ScAgGa2 [Pnma]; DFT-r2SCAN; DOS at the Fermi level 0.13 per eV per atom